Computed values

Compound & Theory & Remark & Saddle-point energy for passage through the sheet relative to the isolated atom [eV] & Energy at the transition state for passing through, with respect to adsorption on the pristine sheet [eV] \\
\hline
one B atom on free-standing monolayer h-BN with a four-atom hole (one B and its three neighbours) & HSE06-D3(BJ) on r2SCAN+rVV10 geometries & r2SCAN+rVV10 missed the one such barrier measured; bonds of the sheet break open; changing places with one of the sheet's atoms may be far easier; partly strain, at r2SCAN+rVV10's lattice constant & -3.82 & -3.23 \\